DFT results

Compound & System & Theory & Remark & Mean radius R$_1$ of the first coordination shell of Sn [angstrom] & Deviation of the tin position from the ideal site [angstrom] & M$_{tot}$ per dopant [Bohr magnetons] & avg. NN bond length of the replaced host atom (undoped) [angstrom] & Mean stress-free linear lattice strain [%] & Stress-free strain along c [%] \\
\hline
hexagonal 2H-WSe$_2$ (P63/mmc) with W sites 4.17% occupied by Sn (6.7×10²⁰ dopants/cm³) & bulk layered crystal, ordered array of neutral dopants, lattice fixed at undoped r2SCAN+rVV10, site symmetry -6m2 & r2SCAN+rVV10 & not checked against measurements; another form is close in energy, and other methods may prefer it & 2.660 & 0.00 & 2 & 2.533 & 0.404 & -0.280 \\